First-principles data

At the TM level, rock-salt InP in Fm-3m shows a N(E) within ~0.2 eV of E_F of 0.511 states/eV per atom and an avg. Fermi velocity v_F of 6.907 10⁵ m/s.
According to MVS, AsGa4N3 in P3m1 (uniaxial [1-100] strain of -1.5%) has a N(E) within ~0.2 eV of E_F of 0.073 states/eV per atom.